According to DFT-HSE06, TiHf7O16 (space group #1) has a theoretical band gap with SOC of 4.74 eV.
At the DFT-r2SCAN level, InZnHfMg (space group #47) shows a hafnium 5d density of states at the Fermi energy per eV per hafnium atom of 0.87, a zinc 3d density of states at the Fermi energy per eV per zinc atom of 0.009, an indium 5s density of states at the Fermi energy per eV per indium atom of 0.006 and an indium 5p density of states at the Fermi energy per eV per indium atom of 0.17.
According to DFT-r2SCAN, GaZn3Ti4 (space group #47) has a bulk modulus of 117 GPa.
At the DFT-r2SCAN level, Cu5Ge (space group #12) shows an average Bader charge of Cu of 0.02 e and an average Bader charge of Ge of -0.08 e.
At the DFT-HSE06 level, ScTlNa2Br6 (space group #146) shows a theoretical smallest direct gap of 4.08 eV, a theoretical band gap with SOC of 3.88 eV and a theoretical smallest direct gap including spin–orbit coupling (SOC) of 3.96 eV.
At the DFT-r2SCAN level, Pd2Ni2VHf2As4 (space group #6) shows a max. atomic-sphere spin moment m_s of 1.69 μB.
According to DFT-r2SCAN, Ga2ZnAu8 (space group #2) has a minimum Au–Ga interatomic distance of 2.57 Å and a minimum Au–Zn interatomic distance of 2.74 Å.
According to DFT-r2SCAN, Ra6EuCl2F12 (space group P-6) has an electron occupation of the 2p subshell per fluorine atom of 5.6 and a F 2p-band center vs. VBM (occupied states) of -6.74 eV.
According to DFT-r2SCAN, Ag3Mg2 (space group #139) has a formation energy from the elements of -0.17 eV per atom.
At the r2SCAN+U level, RuCuO3F (space group #2) shows a max. atomic-sphere spin moment m_s of 1.13 μB.
At the DFT-r2SCAN level, ZrNi4Al8 (space group I4/mmm) shows a single-crystal elastic constant C11 of 305 GPa, a single-crystal elastic constant C12 of 83.1 GPa, a single-crystal elastic constant C13 of 66.6 GPa, a single-crystal elastic constant C33 of 282 GPa, a single-crystal elastic constant C44 of 77.3 GPa and a single-crystal elastic constant C66 of 102 GPa.
According to DFT-r2SCAN, LaPtZn (space group Pnma) has an interband ε_2 at 0.5 eV of 77, an interband ε_2 at 0.75 eV of 43, an interband ε_2 at 1 eV of 41, an interband ε_2 at 1.25 eV of 34, an interband ε_2 at 1.5 eV of 20 and an interband ε_2 at 2 eV of 13.
According to r2SCAN+rVV10, BiInPo (space group #62) has a formation energy from the elements of -0.20 eV per atom.
At the DFT-r2SCAN level, perovskite EuLiH3 shows a local magnetic moment on Eu of 6.76 μB.
At the DFT-r2SCAN level, SnMgSr (space group #186) shows a Sr-site V_zz of 0.29 ×10²¹ V/m², a quadrupole asymmetry parameter for strontium of 0.00, an abs(C_Q) for Sr of 2.11 MHz, a highest-frequency Sr NQR line of 0.351 MHz, a Mg-site V_zz of 1.85 ×10²¹ V/m² and a quadrupole asymmetry parameter for magnesium of 0.00.
At the DFT-r2SCAN level, Sc3PS2 (space group #164) shows a worst-axis ρ_0λ of 11.8 ×10⁻¹⁶ Ω m².